Simulation summary

MACE-MPA-0 (machine-learned potential) gives Ba4RhP (space group C2/m) a minimum optical phonon frequency ω_min at the Γ point (imaginary modes negative) of 44.14 1/cm. MACE-MPA-0 (machine-learned potential) predicts that Cu2Ga2S3Te (space group C2) has a minimum optical phonon frequency ω_min at the Γ point (imaginary modes negative) of 68.25 1/cm. rVV10 predicts that ZrSnPtSe6 (space group P3m1) has a minimum optical phonon frequency ω_min at the Γ point (imaginary modes negative) of 22.04 1/cm. LDA gives HgZnSSe (space group R3m) ((0001) plane strained biaxially by +1.5%) a minimum optical phonon frequency ω_min at the Γ point (imaginary modes negative) of 33.87 1/cm. PET-OMat-S+D3(BJ) (machine-learned potential) gives wurtzite indium phosphide (space group P6_3mc) a minimum optical phonon frequency ω_min at the Γ point (imaginary modes negative) of 49.64 1/cm. r2SCAN+D3(BJ) predicts that C14H14N4O6 (space group P-1) (+3% uniaxial strain along [100], other dimensions held) has a minimum optical phonon frequency ω_min at the Γ point (imaginary modes negative) of 45.10 1/cm. r2SCAN gives Co2NiSn (space group P4/mmm) (on the lattice of Pd2NiSn) (remark: doubtful) a minimum optical phonon frequency ω_min at the Γ point (imaginary modes negative) of 82.63 1/cm. SG4 predicts that Ca3Sc2O6 (space group I4/mmm) has a minimum optical phonon frequency ω_min at the Γ point (imaginary modes negative) of -101.4 1/cm, a mean electronic dielectric constant ε_∞ of 4.157, a static refractive index n(0) averaged over directions of 2.039 and an optical birefringence (extraordinary minus ordinary) of -0.009. EAM (force field) gives L12 TiAl3 (space group Pm-3m) (-2% uniaxial strain along [110]) a minimum optical phonon frequency ω_min at the Γ point (imaginary modes negative) of 225.3 1/cm. PBEsol predicts that UFe2Si2 (space group I4/mmm) has a minimum optical phonon frequency ω_min at the Γ point (imaginary modes negative) of 95.94 1/cm. SevenNet-0 (machine-learned potential) gives Cd2GePbP4 (space group I-4) a minimum optical phonon frequency ω_min at the Γ point (imaginary modes negative) of 48.50 1/cm. r2SCAN+D3(BJ) predicts that C12H8AgN5O3 (space group C2) has a minimum optical phonon frequency ω_min at the Γ point (imaginary modes negative) of 19.22 1/cm. PET-OMat-S (machine-learned potential) predicts that TaV4Mo (space group Cmmm) has a minimum optical phonon frequency ω_min at the Γ point (imaginary modes negative) of 129.6 1/cm. PBEsol predicts that HgZn3Se4 (space group P-4m2) has a minimum optical phonon frequency ω_min at the Γ point (imaginary modes negative) of 29.35 1/cm. PBEsol predicts that Ti2CrRuN4 (space group P-6m2) has a minimum optical phonon frequency ω_min at the Γ point (imaginary modes negative) of 44.67 1/cm. PET-OMat-S (machine-learned potential) predicts that TiVWCo9 (space group R3m) has a minimum optical phonon frequency ω_min at the Γ point (imaginary modes negative) of 118.4 1/cm. MACE-MPA-0 (machine-learned potential) predicts that NiPt7Sn (space group Imm2) has a minimum optical phonon frequency ω_min at the Γ point (imaginary modes negative) of 66.35 1/cm. SevenNet-0 (machine-learned potential) predicts that Sc3Au2Zn2Sn2 (space group Cm) has a minimum optical phonon frequency ω_min at the Γ point (imaginary modes negative) of 19.04 1/cm. PET-OMat-S (machine-learned potential) gives Lu6P2SbAs3 (space group Cm) a minimum optical phonon frequency ω_min at the Γ point (imaginary modes negative) of 68.43 1/cm. HSE06+D3(BJ) predicts that C4H4N8O2 (space group P2_1/c) (at 1.5 GPa) has a minimum optical phonon frequency ω_min at the Γ point (imaginary modes negative) of 55.29 1/cm. MACE-MPA-0 (machine-learned potential) gives TaNb7N4 (space group P3m1) a minimum optical phonon frequency ω_min at the Γ point (imaginary modes negative) of 27.97 1/cm. PET-OMAD-S+D3(BJ) (machine-learned potential) gives B5PAs2Sb2 (space group I-4m2) a minimum optical phonon frequency ω_min at the Γ point (imaginary modes negative) of 93.33 1/cm. PET-OMat-S (machine-learned potential) predicts that SnPbSSe (space group Pmmn) has a minimum optical phonon frequency ω_min at the Γ point (imaginary modes negative) of -87.36 1/cm. SevenNet-l3i5 (machine-learned potential) gives Zr2Co3Ni (space group R-3m) a minimum optical phonon frequency ω_min at the Γ point (imaginary modes negative) of 107.9 1/cm.